Computed values

[DFT-r2SCAN] HfTiGa4Al6 [I-42m]: ΔHf = -0.2 eV atom⁻¹
[DFT-HSE06] As2Ca2O10U [C2/m]: ΔHf = -2.4 eV atom⁻¹
[DFT-PBEsol] Pt5S [C2/m]: ΔHf = 0.1 eV atom⁻¹
[SCAN+rVV10] ScNbO4 [I41/a]: ΔHf = -3.5 eV atom⁻¹
[r2SCAN+rVV10] Pd2RuSc4Zn [R-3m]: ΔHf = -0.7 eV atom⁻¹
[DFT-PBEsol] ordered Ba0.5Ca0.5SnO3 [Amm2]: ΔHf = -2.3 eV atom⁻¹
[MS2] HfGeO4 [Cmmm] (remark: doubtful: it includes the strain energy of another functional's geometry): ΔHf = -2.5 eV atom⁻¹
[DFT-HSE06] InYZn [C2/m] (remark: doubtful: it includes the strain energy of another functional's geometry): ΔHf = -0.5 eV atom⁻¹
[DFT-HSE06] Hg2S4Si [I-42m]: ΔHf = -0.4 eV atom⁻¹
[SevenNet-l3i5 (machine-learned potential)] SSbScTe2 [Imm2]: ΔHf = -0.7 eV atom⁻¹
[MS1] HfS3Se3Zr2 [R3] (remark: doubtful: it includes the strain energy of another functional's geometry): ΔHf = -1.5 eV atom⁻¹
[DFT-r2SCAN] CrN4V2W [P3m1], P3m1-ordered, unlike-pair fraction 14%: ΔHf = -0.9 eV atom⁻¹
[DFT-PBEsol] Ir3Au2 [R-3m]: ΔHf = 0.3 eV atom⁻¹
[PET-OMat-S (machine-learned potential)] AuCaP [P-6m2]: ΔHf = -0.9 eV atom⁻¹
[optB88-vdW] Pt3Se10SnTi [P3m1] (remark: doubtful: it includes the strain energy of another functional's geometry): ΔHf = -0.5 eV atom⁻¹
[rev-vdW-DF2] Hf4Se8SnTe2 [P3m1]: ΔHf = -1.0 eV atom⁻¹
[DFT-r2SCAN] Ag2BiIn4SbSe4 [C222]: ΔHf = -0.4 eV atom⁻¹
[PET-MAD-S 1.6 (machine-learned potential)] BaPb4Se5 [Immm]: ΔHf = -1.0 eV atom⁻¹
[r2SCAN+rVV10] S6Sn5 [R-3m]: ΔHf = -0.5 eV atom⁻¹
[SOGGA] C16H12N8S2 [P-1] (remark: doubtful: it includes the strain energy of another functional's geometry): ΔHf = 0.1 eV atom⁻¹
[DFT-r2SCAN] Pb3S4 [Pbam]: ΔHf = -0.4 eV atom⁻¹
[DFT-r2SCAN] CuEu2H6 [P-3m1]: ΔHf = -0.4 eV atom⁻¹
[r2SCAN+D3(BJ)] S5V2 [Pmmn]: ΔHf = -0.7 eV atom⁻¹
[DFT-r2SCAN] Ca2Ge3MgPt4 [P-4m2]: ΔHf = -0.9 eV atom⁻¹